Computed values

Zr2V3Ir (space group R-3m) / r2SCAN meta-GGA / formation energy: -0.48 eV/atom
CaC2O4·3H2O (space group P-1) / r²SCAN+rVV10 / formation energy: -1.48 eV/atom
Nd2Bi (space group I4/mmm) / r²SCAN+rVV10 / formation energy: -0.87 eV/atom
CsBeGaI4 (space group P2_1/m) / r²SCAN+rVV10 / formation energy: -0.89 eV/atom
La2Cu3InGe4 (space group P-4m2) / r2SCAN meta-GGA / formation energy: -0.53 eV/atom
Bi4Sb3Te (space group Pm) / r²SCAN+rVV10 / formation energy: -0.01 eV/atom
ZnSn3(P2O7)2 (space group P21/c) / r2SCAN meta-GGA / formation energy: -2.00 eV/atom
Mg5In2Sn (space group Immm) / r2SCAN meta-GGA / formation energy: -0.12 eV/atom
RbPbSb (space group P6_3mc) / r²SCAN+rVV10 / formation energy: -0.41 eV/atom
Pd8AuGa2 (space group Immm) / r2SCAN meta-GGA / formation energy: -0.37 eV/atom
Ti3V2Ga3 (space group P63/mcm) / r2SCAN meta-GGA / formation energy: -0.45 eV/atom
Ba2Au2Sn3 (space group Cmcm) / r2SCAN meta-GGA / formation energy: -0.63 eV/atom